Calculated properties

Q: What does HISS give for an N vacancy near the interface of SiO2 on Si3N4 (1.1 Å into the amorphous Si3N4 from interface 2, at a site bonded to 3 Si) (remark: one site in one model; shallow levels aren't counted; the defect moves or rebonds away from this site)?
A: The stable charge state at the a-Si3N4 VBM is 1 e and the thermodynamically stable charge state for E_F at the a-Si3N4 CBM is -1 e.